Simulation summary

Ta-Re compound TaRe [Cmmm, no. 65] by r²SCAN → atomic volume 16.1 Å^3/atom